formula	symmetry	system	method	remark	result
Hf(NEtMe)4 adsorbed on bare Ru(0001)	-	undissociated, 0.63 molecules/nm²	vdW-DF2	the same calculation in r2SCAN+rVV10 missed its lab check	adsorption energy, negative when adsorption is favourable -1.63 eV
CuAl$_{2}$	I4/mcm, No. 140	Rh$_{\mathrm{Cu}}$ defect	r2SCAN + defect scattering theory	not checked against measurements	Δρ$_{0}$,avg/c in the dilute limit 3.62 μΩ cm per at.%; dilute-limit defect resistivity per at.% for current along a 3.66 μΩ cm per at.%; dilute-limit defect resistivity per at.% for current along c 3.54 μΩ cm per at.%
intrinsic stacking fault on (1 1 1) with displacement vector 1/6[1 1 -2] in fcc Au	-	-	PBEsol+SOC + Landauer transport	the same calculation in r2SCAN missed its lab check	resistance-area product 0.0993 fΩ m²; ⟨R⟩, average electron reflection probability 7.68 %; ballistic Landauer conductance per unit area 0.7742 ×10¹⁵ S/m²
the aqueous cleavage of the Si-Ge bond of Si(GeH3)2(OH)-GeH3 (a cluster model of SiGe) by HF2⁻	-	3 further explicit waters, etchant at 1 mol/L, associative path	PBE0-D3(BJ)/SMD//B3LYP-D4	this method missed its lab check; in ωB97M-V/SMD it lies below a neighboring minimum, so is no barrier from that side	G(TS3, H transfer) − G(isolated reactants) at 25 °C 64.2 kJ mol⁻¹
fluorite CeO$_{2}$	-	F$_{\mathrm{O}}$ defect	HSE	this method missed its lab check on levels	emission linewidth at 300 K for hole capture by the 0 charge state 0.56 eV
gaseous tris(dimethylamido)indium (In(NMe2)3)	-	In atom (bonded to 3 N), isolated molecule	PBEsol ΔSCF on r2SCAN+rVV10 geometries	its lab check passed, but lacked some of these elements; its calibration, in a metal, may not carry over	In 3d5/2 ionization potential (IP, relative to vacuum, aligned to one experimental line) 450.07 eV
HfO2	Pca21	Ta on Hf's site, in its lowest form at each charge	HSE	not checked against measurements	relaxation volume (charge state -1, electron reservoir at the VBM) 1.4 Å3; Ω$_{rel}$ for q = -1 with E$_{F}$ at the conduction-band minimum 0.0 Å3
Al$_{2}$O$_{3}$/Rh(110) interface with fcc Rh and a thin melt-quenched Al$_{2}$O$_{3}$ layer	-	49×10¹⁸ atoms/m² layer, arithmetic mean of 2 samples, lateral supercell area 123 Å²	r²SCAN	a learned potential made the layer	mean Rh-Al bond length at the interface with the substrate, added-atom bonds only 2.86 angstrom; mean Rh-O bond length at the interface with the substrate, added-atom bonds only 2.23 angstrom
a-InGaZnO$_{4}$ obtained at a quenching rate of 3 K ps⁻¹	-	Ga atom (bonded to 4 O; 3.87 Å from the defect) (the lower in coupling of 2 such) at interstitial H (charge -1; as H on metal; nearest metals Zn at 1.8 Å, In at 1.9 Å, Zn at 2.5 Å, In at 3.4 Å and Zn at 3.5 Å)	HSE06 on r2SCAN geometries	such values missed their lab check; a learned potential made the glass; usually not the lowest form at this charge; includes a lasting rearrangement of the glass; the sign means little, as η is near 1	⁷¹Ga NMR quadrupolar coupling parameter C_Q -18.1 MHz
WC-type NbN	P$\bar{6}$m2, No. 187	r2SCAN-optimized geometry	r²SCAN	-	ballistic conductance per unit area across the (0001) plane 0.0683 ×10¹⁵ S/m²; ballistic conductance per unit area across the (10$\bar{1}$0) plane 0.0911 ×10¹⁵ S/m²; ballistic conductance per unit area across the (11$\bar{2}$0) plane 0.0913 ×10¹⁵ S/m²; ballistic conductance per unit area across the (10$\bar{1}$1) plane 0.0838 ×10¹⁵ S/m²
L11 PtCu	-	-	r2SCAN+SOC + Boltzmann transport	the same calculation in r2SCAN missed its lab check	EMFP at 295 K, ∥ a (ρλ product / phonon-limited resistivity) 20.3 nm; electron mean free path in the c direction at 295 K, as the ρλ product over the electron-phonon resistivity 27.3 nm; current-weighted electron mean free path along the a axis at 295 K 21.9 nm; λ$_{e}$ along c (current-weighted, T = 295 K) 27.8 nm
reaction Hf(N(CH3)2)2(NH2)* + H* → Hf(N(CH3)2)(NH2)* + HN(CH3)2* on Hf/N-terminated HfN(100)	-	-	rev-vdW-DF2	this method puts whole depositions too far uphill; the program warned about an electronic state	reaction energy for separately adsorbed reactants and products 0.62 eV